First-principles data

(101) surface of α-cristobalite SiO2 with a single-silanol density of 4.9 nm⁻², Si atom (in C8H11O2Si; bonded to 2 O and C, and to O of the surface) of the adsorbed product of the step O-H* + SiPh(OMe)3 → O-SiPh(OMe)2* + MeOH, adsorption density 0.61 nm⁻²; HSE06 ΔSCF on r2SCAN+rVV10 geometries (remark: not checked against measurements; the product may have lower forms); core-level Si 2p3/2 binding-energy shift (relative to Si bonded to 3 O and C in gaseous SiPh(OMe)3) 0.76 eV